1. TiIn [P4/mmm, tetragonal]: LAK DOS within ~0.2 eV of E_F 0.645 states/eV per atom, average v_F 4.436 10⁵ m/s
2. Cu3Ni [Pm-3m]: SCAN DOS within ~0.2 eV of E_F 0.510 states/eV per atom
3. PtIn2 [Fm-3m, cubic], biaxially strained by +1% in the (001) plane: PBE DOS within ~0.2 eV of E_F 0.402 states/eV per atom, average v_F 10.91 10⁵ m/s, total energy per atom referenced to zero strain 1.575 meV/atom, average in-plane normal stress (+ tensile, − compressive) 1.115 GPa
4. Pd5B [I4/mmm, tetragonal]: r2SCAN DOS within ~0.2 eV of E_F 0.672 states/eV per atom
5. In4AuSb5 [R3m]: vdW-DF DOS within ~0.2 eV of E_F 0.486 states/eV per atom
6. Al3GaN2As2 [Fmm2]: PBE DOS within ~0.2 eV of E_F 0.157 states/eV per atom
7. ZrVSe3Te, sheet: PBE DOS within ~0.2 eV of E_F 0.541 states/eV per atom, spin polarisation near the Fermi level 61.74 %, largest local spin magnetic moment μ_spin 1.225 Bohr magnetons
8. Sc6ZnInC2 [P4/mmm, tetragonal], lattice parameters set to Lu6ZnInC2 values: PBEsol DOS within ~0.2 eV of E_F 0.798 states/eV per atom
9. K2Br3 [R-3c], at 2 GPa: r2SCAN (remark: doubtful) DOS within ~0.2 eV of E_F 0.677 states/eV per atom
10. PtRuGeSi [P21], on the lattice of PtNiGeSi: PBE DOS within ~0.2 eV of E_F 0.315 states/eV per atom
11. TiMoN [I41md, tetragonal], biaxially strained by +1.6% in the (001) plane: LDA DOS within ~0.2 eV of E_F 0.830 states/eV per atom
12. GaAlNSb [Pmm2]: PBE+D3(BJ) DOS within ~0.2 eV of E_F 0.317 states/eV per atom, average v_F 7.487 10⁵ m/s
13. Nb: PBEsol DOS within ~0.2 eV of E_F 1.490 states/eV per atom, average v_F 5.713 10⁵ m/s
14. CaAgAs [P63/mmc], on the lattice of SrAgAs: LAK DOS within ~0.2 eV of E_F 0.006 states/eV per atom
15. Ta3Zr2C3Si2 [R3m, rhombohedral]: PBEsol DOS within ~0.2 eV of E_F 0.512 states/eV per atom
16. Ru, biaxially strained by +1.5% in the (10-10) plane: PBEsol DOS within ~0.2 eV of E_F 0.824 states/eV per atom, average v_F 6.401 10⁵ m/s, total energy per atom referenced to zero strain 13.15 meV/atom, average in-plane normal stress (+ tensile, − compressive) 10.37 GPa
17. Ge2Ga2Se5 [P-3m1, trigonal], under 4 GPa: LDA DOS within ~0.2 eV of E_F 0.204 states/eV per atom
18. CaTl2Si2 [P4mm, tetragonal], +1% (110) biaxial strain, out-of-plane dimension fixed: PBEsol (remark: doubtful) DOS within ~0.2 eV of E_F 0.245 states/eV per atom
19. Mn2Fe5Ni [Amm2, orthorhombic]: revPBE DOS within ~0.2 eV of E_F 1.459 states/eV per atom, spin polarisation near the Fermi level 2.83 %, largest local spin magnetic moment μ_spin 2.246 Bohr magnetons
20. NbSnS4 [P-6m2, hexagonal]: LDA DOS within ~0.2 eV of E_F 0.588 states/eV per atom, isotropic shear modulus μ (Hill approximation) 17.81 GPa, Young's modulus E in the Hill approximation 48.58 GPa, elastic constant C11 166.7 GPa, elastic constant C12 52.34 GPa, elastic constant C13 23.49 GPa
21. PtSn4 [Ccce, orthorhombic], biaxially strained by -1.2% in the (001) plane: rSCAN DOS within ~0.2 eV of E_F 0.299 states/eV per atom
22. SbAlPAs [Pmm2, orthorhombic]: PBE DOS within ~0.2 eV of E_F 0.264 states/eV per atom, average v_F 5.621 10⁵ m/s
23. ordered In0.5Ga0.5Se [P4/mmm, tetragonal]: PBEsol+D3(BJ) DOS within ~0.2 eV of E_F 0.373 states/eV per atom, isotropic shear modulus μ (Hill approximation) 24.17 GPa, Young's modulus E in the Hill approximation 65.05 GPa, elastic constant C11 98.43 GPa, elastic constant C12 62.20 GPa, elastic constant C13 47.26 GPa
24. HfVRe [Imma, orthorhombic]: r2SCAN DOS within ~0.2 eV of E_F 0.445 states/eV per atom